First-principles data

reduced-density amorphous InGaZnO<sub>4</sub> (ρ = 5.53 g cm⁻³), metal atom (of those within 4 Å) whose 1s level changes most at an O vacancy (charge +2); DFT-r2SCAN (remark: such values missed their lab check, which had only other elements; a learned potential made the glass; some sites include a lasting rearrangement of the glass); mean absolute ¹¹⁵In NQCC (C_Q) for 14 sites occupied by In 301 MHz; smallest absolute ¹¹⁵In quadrupole coupling constant C_Q among 14 sites where the atom is In 159 MHz; maximum magnitude of the ¹¹⁵In quadrupolar coupling constant C_Q over 14 In sites 453 MHz; variability (1 SD) in the magnitude of the ¹¹⁵In QCC (C_Q) across 14 In-occupied sites 82 MHz; average absolute ¹¹⁵In quadrupole coupling constant C_Q for the 7 sites where In is bonded to 4 O 313 MHz; average absolute ¹¹⁵In quadrupole coupling constant C_Q for the 6 sites where In is bonded to 5 O 289 MHz